[DFT (r2SCAN)] zinc-blende AlN, Si substitutional on N, sublattice concentration 1/27: calculated energy gap between occupied and unoccupied states = 0.000 eV
[DFT (PBE)] ScAlO₃ (R3c, no. 161): θD from the mean sound velocity = 763.9 K